DFT results

Q: What does LDA give for an In atom occupying a Sn lattice site (4-fold site) in Sn₃N₄ (tritin tetranitride) (I4₁/amd) (1 in 12)?
A: The calculated widest band gap in the vicinity of the Fermi level is 0.653 eV and the calculated energy gap between occupied and unoccupied states is 0.000 eV.
Experiment gives undoped Sn3N4 (γ, spinel, Fd-3m) a band gap of 1.6 eV (direct, approximate).

Q: What does PBEsol give for MgCdZn4O6 (P1)?
A: The a-axis lattice constant is 3.283 Å, the lattice parameter b is 5.283 Å and the unit cell dimension c is 8.756 Å.